First-principles data

Crystal; Symmetry; System; Functional; Calculated VBM–CBM gap [eV]
C10H10FeN4O10; P-1; at 3 GPa; r²SCAN; 0.35